DFT results

1. auricupride (AuCu3), (221) surface: r2SCAN meta-GGA specific surface energy 1.48 J/m^2
2. LuPtSi (Pnma), (100) surface: r2SCAN meta-GGA specific surface energy 1.78 J/m^2
3. cubic Mo7Nb(210) slab (Fm-3m): r2SCAN meta-GGA specific surface energy 1.82 J/m^2
4. monoclinic Ge4Hf3Sc2(10-1) slab (P21/c): r2SCAN meta-GGA specific surface energy 1.69 J/m^2
5. monoclinic Bi5Na4Sn2(110) slab (P2/m): r²SCAN+rVV10 (remark: perhaps lowered by a distortion) specific surface energy 0.30 J/m^2
6. orthorhombic Cd2O3Sr(001) slab (Cmcm): r2SCAN meta-GGA specific surface energy 0.52 J/m^2
7. Na7Cd5 (C2/m), (110) surface: r²SCAN+rVV10 (remark: perhaps lowered by a distortion) specific surface energy 0.43 J/m^2
8. cubic O12Sb5Y3(111) slab (I-43m): r2SCAN meta-GGA specific surface energy 0.89 J/m^2